At the r2SCAN level, Cs2TeS2 in Imm2, orthorhombic shows a net magnetic moment μ of 0.00 μB/atom. According to PBEsol, Al4LaLiGe2 in R-3m, rhombohedral has a net magnetic moment μ of 0.00 μB/atom.